Simulation summary

BeCd3S2Te2 (space group R3m) by r²SCAN -> hole effective mass (harmonic mean over directions) 0.315 mₑ
Cu2ZrF8 (space group I422) by PBEsol -> hole effective mass (harmonic mean over directions) 2.342 mₑ, polycrystalline shear modulus in the Voigt-Reuss-Hill approximation 24.84 GPa, Hill Young's modulus E_H 63.27 GPa, C11 45.92 GPa, C12 29.35 GPa, C13 42.86 GPa